First-principles data

## calcium pyroniobate (Ca2Nb2O7) (P21, monoclinic)
DFT (r2SCAN) results
rms displacement at 298 K (O, a): 0.083 Å
rms displacement at 298 K (O, b): 0.084 Å
rms displacement at 298 K (O, c): 0.089 Å

## SrHo2S4 (Pnma, orthorhombic)
DFT (r2SCAN) results
rms displacement at 298 K (S, a): 0.095 Å
rms displacement at 298 K (S, b): 0.084 Å
rms displacement at 298 K (S, c): 0.091 Å

## ordered CaZr0.5Ti0.5O3 (P21/c, monoclinic)
DFT (r2SCAN) results
rms displacement at 298 K (Ti, a): 0.064 Å
rms displacement at 298 K (Ti, b): 0.063 Å
rms displacement at 298 K (Ti, c): 0.062 Å
rms displacement at 298 K (O, a): 0.079 Å
rms displacement at 298 K (O, b): 0.080 Å
rms displacement at 298 K (O, c): 0.081 Å

## TbNi2Ge2 (I4/mmm, tetragonal)
DFT (r2SCAN) results
rms displacement at 298 K (Tb, c): 0.087 Å
rms displacement at 298 K (Tb, perpendicular to c): 0.074 Å
rms displacement at 298 K (Ni, c): 0.085 Å
rms displacement at 298 K (Ni, perpendicular to c): 0.101 Å
rms displacement at 298 K (Ge, c): 0.084 Å
rms displacement at 298 K (Ge, perpendicular to c): 0.086 Å

## L10 iron palladium
DFT (r2SCAN) results
rms displacement at 298 K (Fe, c): 0.068 Å
rms displacement at 298 K (Fe, perpendicular to c): 0.084 Å
rms displacement at 298 K (Pd, c): 0.082 Å
rms displacement at 298 K (Pd, perpendicular to c): 0.065 Å

## AlCrF6 (R-3, rhombohedral)
r2SCAN+U results
rms displacement at 298 K (Al, c): 0.065 Å
rms displacement at 298 K (Al, perpendicular to c): 0.068 Å
rms displacement at 298 K (Cr, c): 0.062 Å
rms displacement at 298 K (Cr, perpendicular to c): 0.065 Å
rms displacement at 298 K (F, c): 0.093 Å
rms displacement at 298 K (F, perpendicular to c): 0.090 Å

## Sr5Cr2N6 (C2/c)
DFT (r2SCAN) results
rms displacement at 298 K (Sr, a): 0.101 Å
rms displacement at 298 K (Sr, b): 0.095 Å
rms displacement at 298 K (Sr, c): 0.096 Å
rms displacement at 298 K (Cr, a): 0.071 Å
rms displacement at 298 K (Cr, b): 0.074 Å
rms displacement at 298 K (Cr, c): 0.067 Å

## La2AgAlTe5 (Cmc21, orthorhombic)
r2SCAN+rVV10 results
rms displacement at 298 K (Al, a): 0.103 Å
rms displacement at 298 K (Al, b): 0.131 Å
rms displacement at 298 K (Al, c): 0.104 Å
rms displacement at 298 K (Te, a): 0.111 Å
rms displacement at 298 K (Te, b): 0.114 Å
rms displacement at 298 K (Te, c): 0.108 Å